Calculated properties

binary-encounter-Bethe (BEB) theory on G0W0 levels//ωB97X-D3(BJ) gives gaseous SnH2(iPr) (name: dihydrido(isopropyl)tin) (remark: not checked against measurements) an ionization rate constant K$_{iz}$ for Maxwellian electrons at T$_e$ = 2 eV of 6.7e-16 m³/s, an ionization rate constant K$_{iz}$ for Maxwellian electrons at T$_e$ = 3 eV of 4.4e-15 m³/s, an ionization rate constant K$_{iz}$ for Maxwellian electrons at T$_e$ = 5 eV of 2.5e-14 m³/s and an ionization rate constant K$_{iz}$ for Maxwellian electrons at T$_e$ = 10 eV of 1.1e-13 m³/s. binary-encounter-Bethe (BEB) theory on G0W0 levels//ωB97X-D3(BJ) predicts that gaseous ZrCl(NMe2)2 (name: chlorobis(dimethylamido)zirconium) (remark: not checked against measurements) has an ionization rate constant K$_{iz}$ for Maxwellian electrons at T$_e$ = 2 eV of 1.7e-15 m³/s, an ionization rate constant K$_{iz}$ for Maxwellian electrons at T$_e$ = 3 eV of 9.2e-15 m³/s, an ionization rate constant K$_{iz}$ for Maxwellian electrons at T$_e$ = 5 eV of 4.6e-14 m³/s and an ionization rate constant K$_{iz}$ for Maxwellian electrons at T$_e$ = 10 eV of 2e-13 m³/s.